Calculated properties

monoclinic titanium monoxide by r2SCAN → ρ 4.95 g cm⁻³, E_compound − E_competing phases 55 meV per atom, cohesive energy (E_coh) 6.51 eV per atom, density of states at the Fermi level 0.12 per eV per atom; vs expt.: density = 4.93 g/cm³ (α, monoclinic, theoretical density); TiO (phase not stated): cohesive energy = 1238.8 kJ/mol (atomisation enthalpy at 298 K)
NaLiRa2F6 (P4/mmm, No. 123) by r2SCAN → ρ 6.83 g cm⁻³, E_compound − E_competing phases 25 meV per atom, cohesive energy (E_coh) 4.74 eV per atom
BaPdPtIn2 (I4mm) by linear response in PBEsol → EPC constant λ 0.42
Y3RhAu (R3, No. 146) by r2SCAN, from the Fermi surface → mean free-carrier plasma frequency ω_pl 1.44 eV
RbAu (rubidium auride) (P212121, No. 19) by r2SCAN → ρ 6.84 g cm⁻³, E_compound − E_competing phases 18 meV per atom, cohesive energy (E_coh) 2.40 eV per atom; vs expt.: RbAu (CsCl type, Pm-3m): density = 6.78 g/cm³
CsSnI2Cl (Pnma, No. 62) by r2SCAN+rVV10, averaged at 300 K → average hole effective mass 0.92 m_e
LaRh2P2 (P4/nmm, No. 129) by linear response in PBEsol → EPC constant λ 0.58
NiBeSi3 (R3m, No. 160) by r2SCAN → total magnetic moment per atom 0.0 μB per atom
NaLi3(NO3)4 (R32, No. 155) by r2SCAN → total magnetic moment per atom 0.0 μB per atom
AuSnAs (P213, No. 198) by r2SCAN+rVV10 → ΔH_f -0.1 eV per atom
Mg2SnSb2 (P-3m1) by r2SCAN+rVV10 → cell volume per atom 28 Å3/atom
Mg3Cd (I4/mmm, No. 139) by r2SCAN → α_sol (flat surface) 12 %, plasmonic FOM (−Re ε/Im ε) at 250 nm 5.94, reflectivity R(λ = 250 nm) 88 %, visible light transmittance of a film 10 nm thick 22 %, reflectance contrast between polarisations at 250 nm 1 points
Mg2Cu3Zn (R-3m, No. 166) by PBEsol → logarithmic average phonon frequency ω_log 17.7 meV, electron–phonon coupling constant times mean square phonon energy 104 meV²
Ba2W3P3 (P-6m2, No. 187) by PBE → total magnetic moment per atom 0.0 μB per atom
TlAu3Se2 (P-3m1) by r2SCAN+rVV10 → minimum optical vibrational frequency 20 cm^-1, frequency of the highest optical mode at the Γ point (LO–TO splitting included) 250 cm^-1, frequency of Tl vibrating in phase with its periodic images 31 cm^-1
Sr4Nb3O9 (Immm, No. 71) by r2SCAN+rVV10 → theoretical energy gap 0.0 eV
Li2MgSnTe4 (P2/m, No. 10) by r2SCAN+rVV10 → total magnetic moment per atom 0.0 μB per atom
NaLi2Bi (Fm-3m, No. 225) by HSE06 → theoretical energy gap 0.8 eV
YAgS2 (P-421m) by r2SCAN+rVV10 → theoretical direct gap E_g^dir 1.59 eV
EuB6 (europium hexaboride) (Pm-3m, No. 221) by PBEsol → Hubbard-I promotion energy of an f electron into empty conduction states 1.1 eV
Li2SrMnF6 (R3, No. 146) by r2SCAN+U → ΔH_f -3.4 eV per atom
CsTlO2 (R-3m, No. 166) by B3LYP → cell volume per atom 19 Å3/atom
ZnNiO2 (R-3m, No. 166) by r2SCAN+U → largest local moment 1.68 μ_B, magnetic polarization J 0.00 T, magnetic energy difference ΔE = E_other − E_FM (lowest-energy other order) -6.5 meV per magnetic atom
AgWO3(OH)·H2O (P21), gap: HSE06, wavelength: 589, thickness: 500 by r2SCAN+rVV10 with independent particles and HSE06's gap, at long wavelengths → static refractive index in the independent-particle approximation 2.07, IPA birefringence Δn(0) in the static limit 0.096
TlMgCl3 (thallium magnesium chloride) (Pm-3m, No. 221) by r2SCAN → electronic dielectric constant 3.55
NaCa3N (P3m1, No. 156) by PBEsol → ΔH_f -0.5 eV per atom
MgBe2P2 (P-3m1, No. 164) by r2SCAN+rVV10 → cell volume per atom 14 Å3/atom
In3Se4 (R-3m) by r2SCAN+rVV10, for the best-conducting or the mean polarisation → photon energy at which the imaginary part of the interband dielectric function reaches 1 (highest-conductivity polarization or polarization average) 1.11 eV, energy ħω_pl of the lowest plasma resonance (highest-conductivity or mean polarisation) 15.51 eV
RbNaSiO3 (P21) by r2SCAN → static ε_r 7
Tc3Al (P4/mmm, No. 123) by r2SCAN → ΔH_f -0.2 eV per atom
KSrP (Pnma, No. 62) by r2SCAN+rVV10 → ρ 2.79 g cm⁻³, cohesive energy (E_coh) 3.07 eV per atom
TbHgPb (P-62m, No. 189) by r2SCAN → ΔH_f -0.4 eV per atom